We ran PBE on Cu3Se2 in #113 and found that its electronic DOS in a window of about ±0.2 eV centered on the Fermi energy is 0.854 states/eV per atom.

We ran PBEsol on the (001) face of PdSeS in #14 (11.6 Å thick film) (remark: doubtful) and found that its electronic DOS in a window of about ±0.2 eV centered on the Fermi energy is 0.248 states/eV per atom.

We ran PBE on the (11-20) face of MnSb in #194 (8.0 Å thick film) and found that its electronic DOS in a window of about ±0.2 eV centered on the Fermi energy is 0.589 states/eV per atom, its DOS spin polarization near E_F is 2.56 % and its maximum atom-resolved spin moment is 3.596 Bohr magnetons.

We ran r²SCAN on the (10-10) surface of EuIn2Bi2 in P-3m1 (13.9 Å film) (remark: doubtful) and found that its electronic DOS in a window of about ±0.2 eV centered on the Fermi energy is 0.460 states/eV per atom and its DOS spin polarization near E_F is 42.90 %.

We ran LDA on a sheet of PdPtSTe in R3m (1 layer) and found that its electronic DOS in a window of about ±0.2 eV centered on the Fermi energy is 0.631 states/eV per atom.

We ran PBEsol on ordered NbAs0.5P0.5 in #44 and found that its electronic DOS in a window of about ±0.2 eV centered on the Fermi energy is 0.185 states/eV per atom.

When the (11-20) face of Al4CuPt in #166 (4.1 Å thick film) is calculated with PBEsol, the electronic DOS in a window of about ±0.2 eV centered on the Fermi energy is 0.627 states/eV per atom.

We ran PBEsol on the (100) face of TiNbO4 in #65 (13.4 Å thick film) and found that its electronic DOS in a window of about ±0.2 eV centered on the Fermi energy is 0.478 states/eV per atom.

When the (11-20) face of CuCo in #166 (7.5 Å thick film) is calculated with PBEsol, the electronic DOS in a window of about ±0.2 eV centered on the Fermi energy is 1.095 states/eV per atom, the DOS spin polarization near E_F is -65.00 % and the maximum atom-resolved spin moment is 1.851 Bohr magnetons.

When the (010) face of NiPtGeSi in #26 (11.8 Å thick film) is calculated with PBE, the electronic DOS in a window of about ±0.2 eV centered on the Fermi energy is 0.470 states/eV per atom.

We ran PBEsol on the (010) face of NiCoGeSi in #26 (11.6 Å thick film) and found that its electronic DOS in a window of about ±0.2 eV centered on the Fermi energy is 0.358 states/eV per atom.

When the (010) face of TiGeSi in #14 (9.8 Å thick film) is calculated with PBE, the electronic DOS in a window of about ±0.2 eV centered on the Fermi energy is 0.606 states/eV per atom.

We ran PBEsol on the (100) surface of C54 TiSi2 in Fddd (4.8 Å film) and found that its electronic DOS in a window of about ±0.2 eV centered on the Fermi energy is 0.617 states/eV per atom.

We ran optB86b-vdW on the (001) face of B19 IrW in #51 (4.9 Å thick film) and found that its electronic DOS in a window of about ±0.2 eV centered on the Fermi energy is 0.964 states/eV per atom.

We ran PBE on a (100) film of RuCoGeSi (about 14 Å thick (on the ordered crystal's own axes)) and found that its electronic DOS in a window of about ±0.2 eV centered on the Fermi energy is 0.527 states/eV per atom, its DOS spin polarization near E_F is -9.95 % and its maximum atom-resolved spin moment is 0.655 Bohr magnetons.

When AlSc2As3 in #71 is calculated with LDA, the electronic DOS in a window of about ±0.2 eV centered on the Fermi energy is 0.180 states/eV per atom.